First-principles data

Sr4Ga3Ge (Pmm2), Ca_Sr center (next to 5 Ga and 2 Ge), on 1 of 16 sublattice sites by DFT (r2SCAN) → density of states within about 0.4 eV of the Fermi level 0.593 states/eV per atom
LaCo2 (Fd-3m), Al_Co center, on 1 of 16 sublattice sites by DFT (r2SCAN) (remark: doubtful) → density of states within about 0.4 eV of the Fermi level 0.808 states/eV per atom, spin polarisation near the Fermi level -38.32 %, net spin moment of the cell 10.52 μB
Ca3Nb3Ir6Al2Zn (F222) by DFT (LDA) → density of states within about 0.4 eV of the Fermi level 0.683 states/eV per atom
Fe4Pt4Ni5 (P-1), Co_Ni center (next to 4 Fe and 8 Ni), on 1 of 10 sublattice sites by DFT (r2SCAN) → density of states within about 0.4 eV of the Fermi level 0.618 states/eV per atom, spin polarisation near the Fermi level -56.17 %, net spin moment of the cell 36.08 μB, largest spin moment on one atom 3.212 μB
PrNi4Cd (F-43m), Ga_Cd center, on 1 of 4 sublattice sites by BEEF-vdW → density of states within about 0.4 eV of the Fermi level 2.754 states/eV per atom, net spin moment of the cell 0.003 μB, largest spin moment on one atom 0.001 μB
TiW2NbSe8 (P-6m2) by hybrid DFT (HSE06) → density of states within about 0.4 eV of the Fermi level 0.240 states/eV per atom
In2S (R-3m), neutral In vacancy (3-fold site), 24-atom cell by vdW-DF3-opt1 → density of states within about 0.4 eV of the Fermi level 0.322 states/eV per atom
IrO2 (P42/mnm), Co substituting for Ir, 6.25% Co by TM → density of states within about 0.4 eV of the Fermi level 0.478 states/eV per atom
AgRhF5 (C2/c), neutral F vacancy (site 2 of 3), 28-atom cell by DFT (r2SCAN) → density of states within about 0.4 eV of the Fermi level 0.481 states/eV per atom, spin polarisation near the Fermi level -53.57 %, net spin moment of the cell 2.999 μB, largest spin moment on one atom 0.434 μB
AuInBi (C2/m), As_Bi center, on 1 of 8 sublattice sites by BLYP → density of states within about 0.4 eV of the Fermi level 0.383 states/eV per atom
ZrNbMoIr (F-43m) by DFT (r2SCAN) → density of states within about 0.4 eV of the Fermi level 0.447 states/eV per atom
SrScSb (I4/mmm), Hf_Sc center, on 1 of 10 sublattice sites by GAM → density of states within about 0.4 eV of the Fermi level 1.114 states/eV per atom
La4Pt3Ni (Pmm2), Pd_Ni center, on 1 of 4 sublattice sites by WC → density of states within about 0.4 eV of the Fermi level 0.749 states/eV per atom
ScRh2PtB (P2/m), Ag_Pt center, on 1 of 6 sublattice sites by r2SCAN+SOC → density of states within about 0.4 eV of the Fermi level 0.287 states/eV per atom
Ti5Hf2C2N5 (P-1) by DFT (r2SCAN) → density of states within about 0.4 eV of the Fermi level 0.312 states/eV per atom
CaRh2GaSi (I4mm) by r2SCAN+D3(BJ) → density of states within about 0.4 eV of the Fermi level 0.376 states/eV per atom
Nb2MoCN2 (P3m1), Hf substituting for Nb (next to 3 C and 3 N), 1 in 8 by r2SCAN-L → density of states within about 0.4 eV of the Fermi level 0.261 states/eV per atom
AuCuSn2 (R-3) by DFT (PBEsol) → density of states within about 0.4 eV of the Fermi level 0.339 states/eV per atom
Zr2PbO2 (I4/mmm), Zr_Pb^{0} center, periodic cell with 25 atoms by DFT (r2SCAN) (remark: doubtful: the average over energy may be far from the value at the Fermi level itself, and can even change the other way) → density of states within about 0.4 eV of the Fermi level 0.457 states/eV per atom
MgZr3Ti2 (P4/mmm), In_Mg center, on 1 of 4 sublattice sites by DFT (r2SCAN) → density of states within about 0.4 eV of the Fermi level 1.060 states/eV per atom
MgPd2Ga (P6_3/mmc) by DFT (r2SCAN) → density of states within about 0.4 eV of the Fermi level 0.377 states/eV per atom
ZrTi2Ni9 (C2/m) by DFT (PBEsol) → density of states within about 0.4 eV of the Fermi level 0.324 states/eV per atom
Fe5Al8 (I-43m), Ti substituting for Fe (12-fold site), 1 in 10 by DFT (PBEsol) → density of states within about 0.4 eV of the Fermi level 0.645 states/eV per atom, spin polarisation near the Fermi level -39.68 %, net spin moment of the cell 11.43 μB, largest spin moment on one atom 1.815 μB
Sr2Au4AlSn3 (P-4m2), v_Sr^{0} center, periodic cell with 30 atoms by DFT (r2SCAN) → density of states within about 0.4 eV of the Fermi level 0.409 states/eV per atom